First-principles data

Task: estimate the AM05 result for Li3SbS4 [I-43m] (remark: doubtful: it includes the strain energy of another functional's geometry).
Answer: E_form -0.7 eV per atom